Calculated properties

Formula  Symmetry  Functional  Remark  ΔEf [eV per atom]
TaRhNiCu  I-4m2  SevenNet-l3i5 (machine-learned potential)  -  -0.35
Ga4AlAsSb4  R3m  PBEsol  -  -0.14
Ag3SiTe4  Pmn21  PET-OMAD-S (machine-learned potential)  -  0.00
1T-niobium(IV) telluride  P-3m1  HSE06+D3(BJ)  doubtful: it includes the strain energy of another functional's geometry  -0.47
Hf4RhCu  P4/mmm  BEEF-vdW  doubtful: it includes the strain energy of another functional's geometry  -0.38
Ca3PClIBr  Pmmm  r2SCAN  -  -2.03
NiCu2Al3  P4/mmm  PET-OMat-S (machine-learned potential)  -  -0.35
SrAgAl3Ga3  P4mm  rMS-RPBEl  -  -0.24